Calculated properties

At the r2SCAN+rVV10 level, vacancy-ordered double perovskite Rb₂PdI₆ shows an interband onset of 0.63 eV, a plasmonic quality −ε1/ε2 at 633 nm of 0.23, a sunlight absorbed by an opaque piece of 71 %, a daylight through a 10 nm film of 85 % and a mean interband ε2 from 800 to 2500 nm of 7.4.

According to r2SCAN, hexagonal MgFe<sub>2</sub>Al<sub>9</sub> (space group P6/mmm) has a log moment slope with log volume of 2.71 and a hydrostatic bulk modulus of 68.2 GPa.

According to r2SCAN, tetragonal TaZn<sub>2</sub>In (space group P4/mmm) has an interband ε2 (3 eV) of 13 and an interband ε2 (5 eV) of 16.

At the r2SCAN + SOC level, monoclinic Hg<sub>3</sub>SnTe<sub>2</sub>F<sub>6</sub> (space group C2/m) shows a valence spin splitting of 0.00 meV, a valence spin splitting coefficient α of 0.00 eV Å, a conduction spin splitting of 0.00 meV and a conduction spin splitting coefficient α of 0.00 eV Å.

At the r2SCAN level, rhombohedral Sc<sub>4</sub>CoPt<sub>2</sub>Zn (space group R-3m) shows a resistivity times mean free path along worst axis of 18.8 ×10⁻¹⁶ Ω m².

According to r2SCAN, orthorhombic V<sub>2</sub>CrRu<sub>3</sub> (space group Cmmm) has a quadrupole coupling size (Cr) of 2.14 MHz and a highest NQR line (Cr) of 1.09 MHz.

According to r2SCAN, orthorhombic Pb<sub>4</sub>Ti<sub>2</sub>Ta<sub>2</sub>O<sub>13</sub> (space group Imm2) has a volume of 13.6 Å³/atom.

At the HSE06 level, orthorhombic CsAg<sub>2</sub>PS<sub>4</sub> (space group I222) shows a calculated band gap of 2.45 eV.

At the r2SCAN level, tetragonal CeC2 (space group I4/mmm) shows an interband ε2 (3 eV) of 3.3 and an interband ε2 (5 eV) of 2.7.

According to r2SCAN, CsHSO4 (space group P21/m) has an elastic constant (C11) of 28.0 GPa, an elastic constant (C12) of 16.8 GPa, an elastic constant (C13) of 10.8 GPa, an elastic constant (C22) of 29.3 GPa, an elastic constant (C23) of 15.8 GPa and an elastic constant (C33) of 28.9 GPa.

According to r2SCAN+rVV10, orthorhombic SrGdCuTe<sub>2</sub>S (space group Cmcm) has an electrons per atom (filled shells, Gd 5d) of 2.0, an electrons per atom (filled shells, Gd 4f) of 7.1, a band centre from the valence band top (filled shells, Gd 4f) of -5.23 eV, an electrons per atom (filled shells, Cu 3d) of 9.8, a band centre from the valence band top (filled shells, Cu 3d) of -2.20 eV and an electrons per atom (filled shells, Te 5s) of 1.8.

According to HSE06, monoclinic Na<sub>3</sub>Ho<sub>2</sub>ScTe<sub>6</sub> (space group C2/m) (remark: 4f levels left out) has a calculated band gap of 1.65 eV.

At the r2SCAN level, cubic Pd<sub>2</sub>Pt<sub>6</sub>B (space group Fm-3m) shows an interband ε2 (0.5 eV) of 181, an interband ε2 (0.75 eV) of 74, an interband ε2 (1 eV) of 43, an interband ε2 (1.25 eV) of 30, an interband ε2 (1.5 eV) of 23 and an interband ε2 (2 eV) of 18.

At the r2SCAN level, Sr6Pt2N (space group P21/c) shows a nearest neighbours (Sr–N) of 2.55 Å and a nearest neighbours (Sr–Pt) of 3.04 Å.

At the r2SCAN+rVV10 level, monoclinic Tl<sub>2</sub>Sr<sub>3</sub>Br<sub>8</sub> (space group C2/m) shows a mean electron effective mass of 0.54 m_e.

At the r2SCAN level, tetragonal Ru<sub>4</sub>Al<sub>3</sub>Si (space group P4/mmm) shows an interband ε2 (3 eV) of 11 and an interband ε2 (5 eV) of 6.8.